DFT results

MgCaPt2Al2 (space group P-3m1) was studied in rev-vdW-DF2, where its density of states within about 0.2 eV of the Fermi level equals 0.401 states/eV per atom.
Within LDA, Fe<sub>2</sub>InGe (space group #225) (remark: not the ground state; doubtful; without LO-TO splitting) is found to have a highest zone-center phonon of 250 cm-1.
TiSiC2 (space group R3m) (at 3 GPa) was studied in HSEsol, where its theoretical smallest direct gap equals 2.212 eV.
Within GGA-PBEsol, AuCuAl<sub>2</sub>Se<sub>4</sub> (space group #82) is found to have a hole mass (harmonic mean over directions) of 0.256 m_e, a shear modulus (Hill average) of 21.81 GPa, a Young's modulus (Hill average) of 59.40 GPa, an elastic constant C11 of 91.97 GPa and an elastic constant C12 of 60.65 GPa.